gas-phase conversion of TiCl4 to Ti(SiH3)Cl3 via silylation by Si2H6 with release of SiH3Cl | ωB97M-V//ωB97X-D3(BJ) | Eckart tunneling factor at the highest transition state (100 °C): 1.1 | Eckart tunneling factor at the highest transition state (200 °C): 1 | Eckart tunneling factor at the highest transition state (300 °C): 1 | Eckart tunneling factor at the highest transition state (400 °C): 1
unsupported (-101) nanosheet comprising 8 cationic layers of m-HfO2 (P21/c), NH3 uptake: 3 per 35 Å² per face | r2SCAN+rVV10 (remark: not checked against measurements; the lowest empty level may be a vacuum state; some molecules are loosely bound and turn easily; sensitive to the arrangement of H; the k-mesh can miss a band edge) | electron affinity (face with the higher vacuum level): 1.07 eV | electron affinity (face with the lower vacuum level): 0.55 eV | calculated band gap (counting any surface states): 3.6 eV
gas-phase reaction Al(C2H5)3 → AlH(C2H5)2 + C2H4 | CCSD(T)//PBE0-D3(BJ) (remark: the same calculation in ωB97M-V missed its lab check) | reaction enthalpy at 298 K: 115.4 kJ/mol
the aqueous cleavage of the Si-Si bond of Si(SiH3)(OH)2-SiH3 (a cluster model of silicon) by HCl, 3 further explicit waters, etchant at 1 mol/L, its parts already together, direct path with no adduct | LC-ωPBE-D3(BJ)/SMD//B3LYP-D4 (remark: this method missed its lab check) | Gibbs energy barrier at 25 °C (largest rise from the reactants or any minimum reached first): 119.4 kJ/mol | log10 of the Eyring rate per bond in s⁻¹ (25 °C, 1 mol/L of preassociated etchant): -8.1